Computed values

According to hybrid DFT (HSE06), C at the N position neighboring P at the Si position in β-Si3N4 (charge +1, spin 1/2, on the N site with 3 Si at a mean 1.73 Å, about Cs symmetry, nucleus: Si with 3 N at 1.72 to 1.73 Å and 1 C at 1.84 Å, 1.84 Å from the atom with the most spin, mean of 2 alike) has a local spin population from Voronoi analysis of 0.009 electrons, a site-projected net spin of s character (PAW sphere) of -0.004 electrons, a p-orbital spin population in the atom's PAW sphere of -0.006 electrons and a d-orbital spin population in the atom's PAW sphere of 0.007 electrons.